r²SCAN+D4 predicts that ZrGeTe4 (Cmc21) has an exfoliation energy of 18.2 meV/Å².
PET-MAD, on structures that it relaxed and DFT didn't predicts that a (110)-oriented surface of Mn-Co-Al compound MnCo3Al2 (P4/mmm) (remark: on (110), next to Al, Co and Mn) has an energy of N2's fragments side by side by a learned potential, which relaxed the structures of -2.48 eV.
RPBE gives Hf3PSe3 (100) (I4132) (slab: large) an adsorption energy of NH3 by RPBE of -0.81 eV.
r2SCAN predicts that a (01-12)-oriented surface of palladium aluminum oxide PdAlO2 (R-3m) has a work function of 4.99 eV.
PBEsol predicts that the lanthanum gold oxide LaAuO3 (Pbcm) has a shear modulus of 50 GPa and a Young's modulus of 131 GPa.
r2SCAN gives ScZr7 (P-6m2) a mean surface energy of the equilibrium shape of 1.77 J/m², a share of the equilibrium shape on its main form of face of 47 %, a flatness of the equilibrium shape of 1, an elongation of the equilibrium shape of 1.06, a sphericity of the equilibrium shape of 0.97 and a formation energy of a 5 nm particle of 0.318 eV per atom.
r2SCAN gives Fe5Ir3 (Cmmm) a formation energy of -0.17 eV/atom.
r2SCAN predicts that the lithium strontium gallium nitride LiSrGaN2 (C2/m) has a formation energy of -0.75 eV/atom.
HSE06 gives Ge16MnP32Zn15 (I-4) a theoretical band gap of 1.75 eV.
r2SCAN predicts that a (211)-oriented surface of zirconium aluminum nitride Zr3Al2N (P4132) has a work function of 3.37 eV.
HSE06 gives the lanthanum silver telluride La5AgTe4 (Immm) a theoretical band gap of 0.00 eV.
r2SCAN predicts that the (110) surface of Mn3Co8Si5 (Pm-3m) (remark: on the MnCo2Si side of (110), next to Co, Mn and Si) has a barrier to splitting adsorbed N2 in r2SCAN of 2.11 eV, a barrier to splitting gaseous N2 in r2SCAN of 1.26 eV, an energy of N2's fragments side by side in r2SCAN of -0.86 eV and a transition-state energy for splitting N2 in r2SCAN of 1.261 eV.
r2SCAN predicts that the titanium aluminum nitride Ti3AlN (Cmcm) (species: O2) has an energy given off on taking up O2 of 10.79 eV per molecule and a mass that the first step takes up as O2 of 4.3 %.
r2SCAN gives the Ni-Cu compound NiCu3 (Cmmm) (remark: the magnetic order is undecided) a magnetic moment of 0.08 μB/atom.
r²SCAN+rVV10, with faces that a learned potential relaxed and DFT didn't predicts that the manganese niobium sulfide Mn2NbS6 (C2/m) has a formation energy of a 5 nm particle, from slabs that a learned potential relaxed and DFT didn't of -0.832 eV per atom.
r²SCAN+rVV10 predicts that shandite-type Rh3S2Tl2 has a theoretical band gap of 0.00 eV.